MeOH adsorbed on Pt(111), with a quarter layer of O in fcc hollows (2×2) (coverage 0.94 per nm², intact) was studied in rev-vdW-DF2, where its shortest bond from adsorbate O to surface Pt equals 2.32 Å.